First-principles data

Formula & Symmetry & Theory & Mean separation ⟨d⟩ between palladium and its 7 closest neighbors [Å] \\
\hline
La4Y6Pd3Pt & P1 & DFT-PBEsol & 2.950 \\